First-principles data

With HSE06 ΔSCF, we obtain for a Si atom (bonded to 1 N at 1.80 Å and 3 Si at 2.29 to 2.45 Å; 1.0 Å from the defect's centre; 1.3 Å into the amorphous Si4O5N2 from the interface) at an N vacancy (charge -1; 1.6 Å into the amorphous Si4O5N2 from the interface) in a stack of Si4O5N2 on (001)-oriented Si (remark: atoms' shifts narrowly missed their lab check; one small model of the interface; the frozen core made Si's shifts 12% too large in test molecules; includes this model's interface dipole; not converged with the cell's size) a Si 2p BE shift (zero at the mean line inside defect-free Si) of 0.42 eV.
With r2SCAN ΔSCF on HSE06 geometries, we obtain for a Si atom (bonded to 3 O at 1.60 to 1.62 Å and 1 N at 1.69 Å; 4.2 Å from the defect's centre; 0.4 Å into the amorphous SiO2 from the interface) at interstitial O (charge 0; 0.5 Å into the amorphous Si3N4 from the interface) in a stack of SiO2/Si3N4 interface (remark: atoms' shifts narrowly missed their lab check; one small model of the interface; the frozen core made Si's shifts 12% too large in test molecules) a Si 2p CLS vs. the same atom with the defect absent of -0.02 eV.
With HSE06 ΔSCF, we obtain for a Si atom (bonded to 3 O at 1.60 to 1.64 Å and 1 N at 1.85 Å; bonded to the added N; 1.3 Å into the amorphous SiO2 from the interface) at an O vacancy with added N (charge +3; 0.6 Å into the amorphous SiO2 from the interface) in a stack of monoclinic HfO2(001)/amorphous SiO2 stack (remark: atoms' shifts narrowly missed their lab check; one small model of the interface; includes a wider rearrangement of the stack; atoms move off their sites; the atoms were relaxed in a higher electronic state; the frozen core made Si's shifts 12% too large in test molecules) a ΔEB(Si 2p) referenced to the average line position inside the a-SiO2 layer without the defect of 0.78 eV.
With r2SCAN ΔSCF on HSE06 geometries, we obtain for a Si atom (bonded to 1 F at 1.60 Å, 1 O at 1.65 Å, 1 Si at 2.32 Å and 1 Ge at 2.33 Å; bonded to the added F; 0.8 Å into the Si0.5Ge0.5 from the Si0.5Ge0.5/SiO2 interface at the channel's upper face) at a Si dangling bond (backed by one Ge, one O and one Si) with added F (charge 0; 0.2 Å into the Si0.5Ge0.5 from the Si0.5Ge0.5/SiO2 interface at the channel's upper face) in a stack of HfO2/SiO2 on Si0.5Ge0.5(001) strained to Si (remark: atoms' shifts narrowly missed their lab check; one small model of the interface; the alloy is an ordered stand-in; the frozen core made Si's shifts 12% too large in test molecules) a Si 2p CLS vs. the same atom with the defect absent of 0.91 eV.
Calculations on Cl on C's site next to a vacancy of C in 4H-SiC (P63mc) (4H polytype, charge +3, on the C site with 4 Si at 1.89 Å and the C site with 4 Si at 1.88 to 1.90 Å, atom: Si with 2 C at 1.91 Å and 1 Si at 2.33 Å, 1.4 Å from the defect) with r2SCAN ΔSCF (remark: such values missed their lab check; the frozen core may make Si's shifts 10 to 20% too large) yield a Si 2p XPS chemical shift vs. the equivalent site in the defect-free crystal of 0.77 eV, a Si 2p BE shift referenced to the mean over Si sites in the pristine host of 0.78 eV, an initial-state Si 2p binding-energy shift with respect to the corresponding site in the pristine crystal of 1.38 eV and a final-state contribution to the Si 2p core-level shift relative to the same site in the perfect crystal of -0.61 eV.
Calculations on a Si atom (bonded to 4 N at 1.71 to 1.78 Å; 3.4 Å from the defect's centre; 3.2 Å into the amorphous Si3N4 from the interface at the N face (000-1) of GaN) at an N vacancy (charge +3; 4.0 Å into the amorphous Si3N4 from the interface at the N face (000-1) of GaN) in a stack of Si3N4 on the polar faces of GaN with r2SCAN ΔSCF on HSE06 geometries (remark: atoms' shifts narrowly missed their lab check; one small model of the interface; the frozen core made Si's shifts 12% too large in test molecules) yield a ΔEB(Si 2p) referenced to the average line position inside the a-Si3N4 layer without the defect of 1.03 eV.
With PBEsol ΔSCF on r2SCAN geometries, we obtain for a copper-for-silicon substitution (CuSi) in zinc-blende Si0.5Ge0.5 (an ordered alloy, charge -1, atom: Si with 4 Ge at 2.37 to 2.41 Å, 3.9 Å from the defect) (remark: such values missed their lab check; the ground state's spin is unsure; one k-point can split like atoms by about 0.3 eV; the frozen core may make Si's shifts 10 to 20% too large; less sure, as charge may have moved towards the hole) a Si 2p core-electron binding energy shift (ΔCEBE) relative to the pristine lattice of -0.42 eV.
With r2SCAN ΔSCF on HSE06 geometries, we obtain for a Si atom (bonded to 4 C at 1.88 to 1.91 Å; 3.7 Å from the defect's centre; 1.9 Å into the 4H-SiC from the interface) at interstitial H (charge -1; 5.5 Å into the 4H-SiC from the interface) in a stack of SiO2 on a 4H-SiC(1-100) substrate (remark: atoms' shifts narrowly missed their lab check; one small model of the interface; the frozen core made Si's shifts 12% too large in test molecules) a Si 2p XPS peak shift toward higher binding energy relative to the mean line inside defect-free 4H-SiC of -0.18 eV.
With HSE06 ΔSCF, we obtain for a Si atom (bonded to 4 O at 1.62 to 1.64 Å; 5.4 Å from the defect's centre; 4.0 Å into the amorphous SiO2 from the other interface) at interstitial H (charge +1; 4.7 Å into the amorphous SiO2 from the interface) in a stack of 1.5% biaxially tensile-strained SiO2/Si(001) stack (remark: atoms' shifts narrowly missed their lab check; one small model of the interface; the frozen core made Si's shifts 12% too large in test molecules; includes this model's interface dipole) a Si 2p BE shift (zero at the mean line inside defect-free Si) of 5.03 eV.
With HSE06 ΔSCF, we obtain for a Si atom (bonded to 1 O at 1.65 Å and 3 Si at 2.38 to 2.49 Å; 1.3 Å from the defect's centre; 0.4 Å into the Si from the Si/SiO2 interface at the channel's upper face) at an O vacancy (charge 0; 0.1 Å into the amorphous SiO2 from the Si/SiO2 interface at the channel's upper face) in a stack of ZrO2 on Si(001) with an interfacial SiO2 layer (remark: atoms' shifts narrowly missed their lab check; one small model of the interface; the frozen core made Si's shifts 12% too large in test molecules) a Si 2p BE shift (zero at the mean line inside defect-free Si) of 1.20 eV.
With HSE06 ΔSCF, we obtain for a Si atom (bonded to 3 N at 1.65 to 1.67 Å; 2.2 Å from the defect's centre; 2.7 Å into the amorphous Si3N4 from the interface) at an N vacancy (charge +1; 2.2 Å into the amorphous Si3N4 from the interface) in a stack of Si3N4 on Si(111) (remark: atoms' shifts narrowly missed their lab check; one small model of the interface; the frozen core made Si's shifts 12% too large in test molecules; includes this model's interface dipole) a Si 2p BE shift (zero at the mean line inside defect-free Si) of 3.56 eV.
With PBEsol ΔSCF on r2SCAN geometries, we obtain for the complex formed by an oxygen vacancy and a silicon-for-yttrium substitution (VO–SiY) in cubic yttrium sesquioxide (charge -1, on the Y site with 6 O at 2.25 to 2.33 Å, atom: Si with 2 O at 1.73 Å and 2 Y at 2.96 to 2.99 Å, part of the defect) (remark: such values missed their lab check; the frozen core may make Si's shifts 10 to 20% too large) a Si 2p core-level shift with respect to Si_Y in the +1 charge state of -2.66 eV.